First-principles data

1. PdPtAu (P3m1): r²SCAN absorption cross section per particle volume (C_abs/V) for a small sphere immersed in water, 400 to 700 nm 17 μm²/μm³, absorption cross section per particle volume (C_abs/V) for a small sphere immersed in water, 700 to 1350 nm 3.1 μm²/μm³
2. HoAgPb (P63mc, no. 186): r²SCAN shear modulus of elasticity 38.1 GPa, Young's modulus 97.2 GPa, Poisson coefficient 0.28, density ρ 10.9 g/cm^3, incompressibility K 71.2 GPa, universal anisotropy 0.25